First-principles data

- Ir12 Si7 Sr2 (P-3, #147): r2SCAN meta-GGA L* value 77, CIE 1976 a* coordinate 1, CIELAB b* 3, C*ab 3
- Tl2Fe2Br7 (Cm): HSE06 hybrid DFT calculated band gap Eg 2.41 eV
- Au1 Pt2 (I4/mmm, #139): r2SCAN meta-GGA distance between nearest platinum atoms 2.77 Å, distance between nearest gold atoms 2.81 Å
- Zr2Co6B (Fm-3m): r2SCAN meta-GGA V/N 11.8 Å³/atom